{"formula": "SmTc2Ge2", "sg": "I4/mmm", "xc": "r²SCAN", "calculated density [g/cm³]": 8.82, "D(EF) [per eV per atom]": 0.596}
{"formula": "LaCo2B2C", "sg": "I4/mmm", "case": "no spin", "xc": "r²SCAN", "calculated density [g/cm³]": 7.01, "E_coh [eV/atom]": 5.84, "D(EF) [per eV per atom]": 0.71}
{"formula": "Ni6Ga7", "sg": "R-3", "xc": "r²SCAN", "calculated density [g/cm³]": 8.60, "E_coh [eV/atom]": 4.05, "D(EF) [per eV per atom]": 0.37}
{"formula": "PaCo2", "sg": "Fd-3m", "xc": "r²SCAN", "calculated density [g/cm³]": 13.72, "formation energy with respect to competing phases [meV/atom]": 36, "E_coh [eV/atom]": 5.47, "D(EF) [per eV per atom]": 0.67}
{"formula": "La3Rh4Ge16", "sg": "I4/mmm", "xc": "r²SCAN", "calculated density [g/cm³]": 7.21, "formation energy with respect to competing phases [meV/atom]": 119, "E_coh [eV/atom]": 4.61, "D(EF) [per eV per atom]": 0.39}
{"formula": "ordered SrMg1.5Hg2.5", "sg": "P4/mbm", "xc": "r²SCAN", "calculated density [g/cm³]": 8.32, "formation energy with respect to competing phases [meV/atom]": 91, "E_coh [eV/atom]": 1.44, "D(EF) [per eV per atom]": 0.42}
{"formula": "Cs2BaMgCl6", "sg": "Fm-3m", "xc": "r2SCAN+rVV10", "calculated density [g/cm³]": 3.29, "formation energy with respect to competing phases [meV/atom]": 50, "E_coh [eV/atom]": 3.85}
{"formula": "CrB-type NiB", "xc": "r2SCAN+rVV10", "calculated density [g/cm³]": 7.35, "formation energy with respect to competing phases [meV/atom]": 1, "E_coh [eV/atom]": 5.86, "D(EF) [per eV per atom]": 0.26, "experiment": "density = 7.13 g/cm³ (CrB type)"}
{"formula": "Ce3B2N4", "sg": "Immm", "xc": "r²SCAN", "calculated density [g/cm³]": 7.10, "D(EF) [per eV per atom]": 0.63, "experiment": "density = 6.86 g/cm³ (orthorhombic, single crystal, calculated from X-ray cell)"}
{"formula": "KNbOCl4", "sg": "C2", "xc": "r2SCAN+rVV10", "calculated density [g/cm³]": 2.91, "formation energy with respect to competing phases [meV/atom]": -11, "E_coh [eV/atom]": 4.36}
{"formula": "PbPdF6", "sg": "R-3", "xc": "r²SCAN", "calculated density [g/cm³]": 5.75, "formation energy with respect to competing phases [meV/atom]": 16, "E_coh [eV/atom]": 3.44}
{"formula": "CaBeSi", "sg": "P63/mmc", "xc": "r²SCAN", "calculated density [g/cm³]": 2.25, "E_coh [eV/atom]": 3.91, "D(EF) [per eV per atom]": 0.211}
{"formula": "Ag5SbS4", "sg": "Cmc21", "xc": "r²SCAN", "calculated density [g/cm³]": 6.17, "formation energy with respect to competing phases [meV/atom]": 9, "E_coh [eV/atom]": 3.04, "experiment": "density = 6.275 g/cm³ (stephanite, natural mineral, specific gravity)"}
{"formula": "YZnSb", "sg": "P63/mmc", "xc": "r²SCAN", "calculated density [g/cm³]": 6.66, "formation energy with respect to competing phases [meV/atom]": 333, "E_coh [eV/atom]": 3.32, "D(EF) [per eV per atom]": 0.26}
{"formula": "MgNiF6", "sg": "R-3", "xc": "r²SCAN", "calculated density [g/cm³]": 3.73, "formation energy with respect to competing phases [meV/atom]": -83, "E_coh [eV/atom]": 3.96}
{"formula": "KCeNiAcO6", "sg": "F-43m", "xc": "r2SCAN+rVV10", "calculated density [g/cm³]": 7.07, "formation energy with respect to competing phases [meV/atom]": 80, "E_coh [eV/atom]": 5.70}